DFT results

ωB97M-V/SMD//B3LYP-D4 predicts that the intermediate species in Sc–N bond rupture via H$_{3}$PO$_{4}$ attack on Sc(OH)$_{2}$(H$_{2}$O)-NHSc(OH)$_{2}$(H$_{2}$O) (a molecular model of ScN) in aqueous medium (3 further explicit waters, etchant at 1 mol/L, a path on which the metal first binds the new group; at this point: with the bond whole and a new group other than water on the metal) has a Sc–N(leaving group) Wiberg bond index of 0.48, a charge of the central Sc in Knizia's intrinsic atomic orbital scheme of 1.36 e and a charge of the departing N atom in the intrinsic atomic orbital basis of -1.01 e.
HSE06 on r2SCAN geometries predicts that an O atom (bonded to 1 In and 2 Ga; to 1 In and 3 Ga without the defect; 2.86 Å from the defect) at an O vacancy holding one H (charge +1; as H on metal; the missing O was bonded to 1 In, 1 Ga and 1 Zn; nearest metals Ga at 1.9 Å, In at 2.2 Å, Zn at 2.2 Å, Ga at 3.4 Å and Ga at 3.6 Å) in amorphous In-Ga-Zn oxide (In:Ga:Zn = 1:4:1) (remark: such values missed their lab check; a learned potential made the glass) has a ¹⁷O C_Q of 3.45 MHz.
r2SCAN with half a core hole predicts that an O atom (neighbours Ga at 1.87 Å (which has 4 O), Ga at 1.89 Å (4 O), Ga at 1.92 Å (5 O)) in amorphous oxide of Ga and Zn in the atomic ratio 2:1 (sample 6, generated by quenching, no defect introduced, smeared by 1 eV, energy axis anchored to the peak position measured for ZnO) (remark: such values missed their lab check; a learned potential made the glass) has an O K-edge onset energy (σ = 0.25 Mb) of 532.98 eV, an O K-edge XAS intensity-weighted average energy (IWAE, 528–548 eV) of 539.17 eV, a 1st peak energy in O K-XANES (of 3 peaks) of 536.6 eV, an absorption peak position E$_{peak}$ at the O K edge (peak 2 of 3) of 539.5 eV and a hν at O K-edge XAS peak 3 of 3 of 547.1 eV.
PBE0-D3(BJ)/SMD//B3LYP-D4 with no outer waters gives the aqueous conversion of [TiO(C9H7NO)(H2O)4]²⁺ (distorted octahedral, singlet, ligand bound by 1 phenolic O, protonated at ring N) to [Ti(C9H7NO)(OH)2(H2O)3]²⁺ (octahedral, singlet, ligand bound by 1 phenolic O, protonated at ring N) (balanced by liquid water; ligand, in any protonation state: 8-hydroxyquinolinate) (remark: not checked against measurements) a standard free energy change ΔG° at 25 °C of -12.2 kJ mol⁻¹.
PBEsol predicts that the band of the C-C stretch of CH3 bonded to C (one mode per cell) at the reacting site after the step O-SiMe3* + AlMe2(OiPr) → O-AlMe(OiPr)* + SiMe4 (earlier: SiMe3(NMe2) binds at O-H and loses NMe2 as HNMe2) on (101)-oriented alpha-cristobalite SiO$_{2}$ with 4.9 Q3 Si-OH surface sites per nm² (cell covering 1.6 square nanometres) (remark: not checked against measurements; the product may have lower forms) has a surface-normal component of the infrared intensity per cell of 0.2 km/mol.
PBEsol predicts that the band of the umbrella of CH3 bonded to Al (one mode per cell) at the reacting site after the step AlMe2(OiPr) → AlMe(OiPr)* + Me* on Mo(110) with no preadsorbed species (cell covering 1.1 square nanometres) (remark: not checked against measurements; the product may have lower forms) has a surface-normal component of the infrared intensity per cell of 12 km/mol.
HSE06 on r2SCAN+rVV10 geometries gives the antipolar Pbca phase of HfO$_{2}$ with 12.5% of the cations replaced by Al, another 6.25% by Si and 3.12% of the O atoms removed for charge compensation (fully relaxed Hf$_{26}$Al$_{4}$Si$_{2}$O$_{62}$ supercell, one special quasi-random structure) (remark: not checked against measurements) a HOMO energy relative to the polar Pca2_1 phase, anion-aligned of 0.22 eV and a conduction band minimum relative to that of the polar Pca21 phase (aligned at the anions) of 0.24 eV.
r2SCAN+rVV10 predicts that a single Cu adatom on one layer of pseudomorphic Pd on Cu(111) (remark: not checked against measurements; the adatom is metastable, as it's lower once it enters or rearranges the surface; the adatom is partly embedded, or the surface buckles under it; the added element's arrangement is assumed) has an E$_{a}$ for exchange with a surface atom of 0.904 eV.
r2SCAN gives InGaZnO4 (R3m) with Y on 11.1% of the Ga sites (1.4×10²¹ cm⁻³) (crystal with Ga and Zn in separate layers, periodic array of neutral dopants, at the undoped r2SCAN lattice, no spin-orbit coupling) (remark: not checked against measurements) a root-mean-square matrix element for electron scattering by dopants, multiplied by the cell volume, at wavevector transfer 0.73 Å⁻¹ and 1.51 eV from the band edge of 53 eV Å³.
r2SCAN gives trigonal Ni$_{2}$Al$_{3}$ (P$\bar{3}$m1) (D5₁₃ structure) a unit cell dimension a of 4.002 angstrom and a cell parameter along the c axis of 4.860 angstrom. In experiments on it, a = 4.04, c = 4.9 Å (D5_13 type).
r2SCAN gives a Ga atom (bonded to 4 O; 3.24 Å from the defect) at interstitial H (charge -1; as a hydroxyl; nearest metals Zn at 2.4 Å, Zn at 2.4 Å, Zn at 2.5 Å, Zn at 2.8 Å and In at 2.9 Å) in amorphous phase of In-Ga-Zn-O with 1:1:2 cation stoichiometry (remark: not checked against measurements; a learned potential made the glass; it may ionize in a larger cell; metals trap two of the electrons, and in HSE06 such forms are almost never as stable as charge +1; includes a lasting rearrangement of the glass; without the cell's charged background, about 0.2 eV higher per unit of positive charge; with the core hole its sign may differ) an initial-state Ga 1s core-level binding energy shift relative to the Ga average in the defect-free film of -0.28 eV and an initial-state gallium 1s core-electron binding energy minus that of the same atom without the defect of -0.28 eV.
r2SCAN with a full core hole predicts that an O atom (neighbours Zn at 2.01 Å (which has 4 O), Zn at 2.06 Å (4 O), In at 2.21 Å (5 O), In at 2.22 Å (5 O)) in a-InGaZnO$_{4}$ cooled at a rate of 270 × 10¹² K/s (sample 8, generated by quenching, no defect introduced, smeared by 1 eV, energy axis anchored to the peak position measured for ZnO) (remark: such values missed their lab check; a learned potential made the glass) has an O K-edge onset energy (σ = 0.25 Mb) of 531.81 eV, an O K-edge XAS intensity-weighted average energy (IWAE, 528–548 eV) of 538.21 eV, a 1st peak energy in O K-XANES (of 3 peaks) of 533.3 eV, an absorption peak position E$_{peak}$ at the O K edge (peak 2 of 3) of 536.9 eV and a hν at O K-edge XAS peak 3 of 3 of 542.2 eV.
HISS gives Ge$_{Al}$ in sapphire (aluminium oxide) (total magnetic moment 0 μB for q = -1 and 1 μB for q = -2) (remark: one charge is never the lowest (negative U)) a ΔQ in the one-dimensional configuration coordinate diagram (-1/-2) of 4.40 amu^½ Å and a maximum displacement of any atom between the q = -1 and q = -2 geometries of 0.47 angstrom.
RPBE on rescaled rev-vdW-DF2 geometries predicts that Cl adsorbed on Rh(110) (1.6 Cl/nm², most stable site) (remark: the same calculation in rev-vdW-DF2 missed its lab check on pure metals) has an adsorption energy of Cl from gaseous HCl with release of ½ H$_{2}$(g), negative for exothermic adsorption of -0.97 eV.
HSE06 predicts that the N$_{O}$–N$_{O}$ center in rutile stannic oxide (charge +1, spin 1/2, about C1 symmetry, nucleus: N with 1 N at 1.42 Å and 2 Sn at 2.09 to 2.13 Å, part of the defect and with the most spin) (remark: this charge is never the stable one) has a nitrogen-14 hyperfine interaction tensor eigenvalue closest to zero of 0.98 MHz, a ¹⁴N HFC principal value A$_{ii}$ (second largest in magnitude) of -1.36 MHz, a largest-magnitude principal value of the ¹⁴N hyperfine tensor of 102 MHz and a core-polarization contribution to the ¹⁴N isotropic hyperfine coupling constant of -34.8 MHz.
rev-vdW-DF2 predicts that cyclo[CH$_{2}$CH$_{2}$CH$_{2}$CH$_{2}$CH$_{2}$CH$_{2}$]* + * → cyclo[CH$_{2}$CH$_{2}$CH$_{2}$CH$_{2}$CH$_{2}$CH]* + H* on RuAl(110) (Al/Ru-terminated) (remark: not checked against measurements) has a reaction energy with each species adsorbed separately of 0.11 eV.
r2SCAN+rVV10 gives monoclinic (P21/c) Hf0.25Zr0.75O2 with Sr on 3.12% of the cation sites and compensating vacancies on 1.56% of the O sites (stress-free, one quasi-random Zr24Hf7SrO63 cell) (remark: not checked against measurements) an energy above the polar orthorhombic phase (Pca2_1) of -23.8 meV per formula unit.
r2SCAN on r2SCAN+rVV10 geometries gives a C atom (bonded to 3 H and Al; one of 2 alike) of intact adsorbed AlMe2(OiPr) on bare MgO(100) (coverage 0.71 per nm²) a Q$_{Bader}$ of C (ground state) of -0.63 e, a Bader charge on core-ionised C, counting the hole's positive charge of -1.36 e and a gain in QTAIM electron population of the adsorbate due to the core hole (exaggerates the charge transfer) of 0.10.
r2SCAN on HSE06 geometries predicts that the Ti$_{Hf}$–Zr$_{Hf}$ center in polar orthorhombic hafnium dioxide (Pca2$_{1}$) (charge -2, spin 1, about C1 symmetry, nucleus: Zr with 7 O at 2.03 to 2.35 Å, part of the defect, 3.67 Å from the atom with the most spin) (remark: hardly checked against measurements for such a metal; the isotropic part is numerically unsure by about 3 MHz; the electron may be partly the host's own; the isotropic part lacks core polarization; in a test radical the isotropic part was over 25% off the all-electron value) has a ⁹¹Zr isotropic hyperfine coupling constant of 2.17 MHz.
PBEsol on HSE06 geometries predicts that vanadium (V, which isn't a vacancy) on Si's site next to interstitial H in 4H-SiC (P63mc) (4H polytype, charge +1, spin 1/2, on the quasi-cubic site of Si, about C1 symmetry, nucleus: V with 1 H at 1.85 Å, 4 C at 1.89 to 2.19 Å and 3 Si at 2.55 to 2.62 Å, part of the defect and with the most spin) (remark: transition-metal guests' couplings missed their lab check; the orbital term is left out, and may be large) has an A$_{iso}$(⁵¹V) of -87.7 MHz and an A$_{dip}$(⁵¹V) (A$_{∥}$ = A$_{iso}$ + 2A_dip) of -74.4 MHz.
r2SCAN on r2SCAN+rVV10 geometries gives an N atom (in C6H18N3Ti; bonded to 2 C and Ti, and to Pd of the surface; one of 2 alike) of the adsorbed product of the step Ti(NMe2)4 → Ti(NMe2)3* + NMe2* on bare Pd(111) (coverage 0.95 per nm²) (remark: the product may have lower forms) a Q$_{Bader}$ of N (ground state) of -1.18 e, a Bader charge on core-ionised N, counting the hole's positive charge of -1.18 e and a gain in QTAIM electron population of the adsorbate due to the core hole (exaggerates the charge transfer) of 0.72.
ωB97M-V/SMD//B3LYP-D4 predicts that the second intermediate of aqueous Si-Sn bond oxidation by H$_{2}$O$_{2}$ in the SiGeSn cluster model SiH$_{2}$(OH)-SnH$_{3}$ (3 further explicit waters, etchant at 1 mol/L, multistep oxidation; at this point: adduct) has a Si–Sn(leaving group) Wiberg bond index of 0.94, a charge of the central Si in Knizia's intrinsic atomic orbital scheme of 0.74 e and a charge of the departing Sn atom in the intrinsic atomic orbital basis of 0.49 e.
DD-PBE0 on r2SCAN geometries gives an extra Zn atom in amorphous Na2Si2O5 (charge +2, mean over cells) (remark: not checked against measurements; a learned potential made the glass; a lower path may be missing) a diffusion barrier for 10 Å of travel starting at the global-minimum site of 1.91 eV.
r2SCAN+rVV10//rev-vdW-DF2 predicts that the reaction Ir(hfac)(CO)2* → Ir(CO)2* + hfac* on Ir(211) precovered with 5.5 CH3 per nm² (1.82 nm² cell, hfac: hexafluoroacetylacetonate) (remark: the same calculation in rev-vdW-DF2 missed its lab check on clean surfaces' barriers) has an activation energy from the adsorbed reactant of 0.61 eV, a transition-state level on the energy profile, with the gas-phase reactant as zero of -2.79 eV and a change in transition-state energy from the clean surface, with both energies relative to the gas of 1.88 eV.